First-principles data

cyclo[CH(SiCl3)CHCHCHCH]* ⟶ cyclo[CH(SiCl2)CHCHCHCH]* + Cl* on Mo5Si3(110) with Si termination by r2SCAN+rVV10//rev-vdW-DF2 (remark: not checked against measurements) => ΔE_rxn (species adsorbed separately) -1.20 eV
porous OSG (SiCOH) with CH3/Si = 2/3 (Si27C18O45H54 cell), reaction Si-O + H2S → Si-SH + H-O of one molecule with one Si-O bond, attack at the Si of one SiO4 unit, 1.61 Å bond taken as typical, leaving O shared by 2 Si with a bridging angle of 149° by r2SCAN+rVV10 (remark: this method missed its lab check on reaction energies; the glass is a bond-switching model) => energy change on reaction, starting from the free gas and the gas-free glass (negative when favoured) 1.01 eV
*CF3 → *CF2 + *F over Pt(111) by RPBE//rev-vdW-DF2 (remark: not checked against measurements) => ΔE_rxn (species adsorbed separately) 0.75 eV
the reaction Mo(N(CH3)2)4(NH2)* → Mo(N(CH3)2)4* + NH2* on Mo/N-terminated β-Mo2N(001) by rev-vdW-DF2 (remark: this method puts whole depositions too far uphill) => ΔE_rxn (species adsorbed separately) 0.13 eV
surface reaction CH3OH* → CH2OH* + H* over Ir(111) in the presence of 1.9 adsorbed acac groups per nm², 1.61 nm² cell, acac: acetylacetonate by RPBE//rev-vdW-DF2 (remark: not checked against measurements) => ΔE_rxn (species adsorbed separately) -0.11 eV
dissociation of adsorbed N2H4 into 2 adsorbed NH2 on Ru(10-15) with 8.9 preadsorbed NH per nm², lateral cell area: 1.35 nm² by RPBE//rev-vdW-DF2 (remark: not checked against measurements) => ΔE_rxn (species adsorbed separately) -2.12 eV
dissociation of Al(Me-amd)Cl2* to Al(Me-amd)Cl* and Cl* on Al/Ru-terminated RuAl(110), Me-amd: N,N'-dimethylacetamidinate by RPBE//rev-vdW-DF2 (remark: this method puts whole depositions too far uphill) => ΔE_rxn (species adsorbed separately) -0.24 eV
Ge(111) whose top-layer Ge atoms each carry one H, etch step (*Ge)GeF3 + F(g) → *Ge• + GeF4(g) (F• breaking the last Ge-Ge back bond; once the site has reacted with 2 HF), A = 1.25 nm² per surface cell by rev-vdW-DF2//r2SCAN+rVV10 (remark: not checked against measurements; its electronic state is in doubt) => reaction energy ΔE = E(separated products) − E(separated reactants) -3.36 eV, final-state energy before desorption, relative to the separated reactants -3.59 eV, desorption energy of the volatile product 0.23 eV
CH3OH(a) → CH3O(a) + H(a) on the Rh(111) surface with a preadsorbed oxygen density of 11.9 atoms/nm², lateral cell area: 1.01 nm² by rev-vdW-DF2 (remark: not checked against measurements) => ΔE_rxn (species adsorbed separately) 1.15 eV
the reaction Al(CH3CH(CH2)CH3)3* + CuCl* → Al(CH3CH(CH2)CH3)3Cl* + Cu* on Al/Cu-terminated η2-CuAl(001) (axes b < c < a) by optB88-vdW//rev-vdW-DF2 (remark: this method puts whole depositions too far uphill; a pose with a barely broken bond is lower) => ΔE_rxn (species adsorbed separately) 0.21 eV
β-ZrF4(100) carrying one extra ZrF4 formula unit, ligand transfer F* + Zn(C2H5)2 → C2H5* + ZnF(C2H5), which hands C2H5 to the added Zr atom (originally bonded to 6 F), A = 1.54 nm² per surface cell by HSE06-D3(BJ)//r2SCAN+rVV10 (remark: not checked against measurements; the product has a lower form) => reaction energy ΔE = E(separated products) − E(separated reactants) 1.55 eV, desorption energy of the volatile product 2.21 eV
surface reaction CH3CH2CH2CH2(ads) → CH3CH2CH2CH(ads) + H(ads) on ScSi(010) with mixed Sc/Si termination (c < a < b) by RPBE//rev-vdW-DF2 (remark: not checked against measurements) => ΔE_rxn (species adsorbed separately) 1.03 eV
SiI3N(C(CH3)(NCH(CH3)2))(CH(CH3)2)* → iPr-amd* + SiI3* on the Co/Si-terminated CoSi2(110) surface, iPr-amd: N,N'-diisopropylacetamidinate by rev-vdW-DF2 (remark: not checked against measurements; a lower, chelated state may have been missed) => ΔE_rxn (species adsorbed separately) -2.08 eV
clean Si(001)-(2×1) surface, reaction C (second layer) + Si (top layer) → C (top layer) + Si (second layer) (direct exchange between the top two layers; the two bonded atoms swap places directly, with no adatom or vacancy to help), lateral cell area of 2.36 nm² by r2SCAN+rVV10 (remark: not checked against measurements; a bare dimer is flat rather than buckled in some state; the reference surface relaxed to a lower form) => reaction energy (negative = exothermic) -0.46 eV, best-site reaction energy to the product, among the sites sampled -0.55 eV
CFCCHC(CF2)O* → CF2CCHCCF* + O* on θ-CuAl2(101) (Al/Cu-terminated) by rev-vdW-DF2 (remark: not checked against measurements; the surface itself rearranges) => ΔE_rxn (species adsorbed separately) -1.23 eV
amorphous Zn2SiO4, reaction Zn-O + HF → Zn-F + H-O of one molecule with one Zn-O bond, at one 2.05 Å bond picked as typical, with the attacked Zn bonded to 4 O, and the leaving O to 1 Si and 2 Zn at angles of 104° and 116° to the bond by rev-vdW-DF2 on r2SCAN+rVV10 geometries (remark: the same calculation in r2SCAN+rVV10 missed its lab check on reaction energies; a learned potential made the glass; other bonds change too; the search is unsure in glasses with a metal) => energy change on reaction, starting from the free gas and the gas-free glass (negative when favoured) 0.94 eV